DFT results

compound	case	method	remark	(0/-1) charge transition level above the Si VBM [eV]
Si vacancy with added 2 H near the interface of SiO2 on Si(001) (model 3)	3.4 Å from interface 1 on the Si side	HSE06	one site in one model; this method missed its lab check	0.98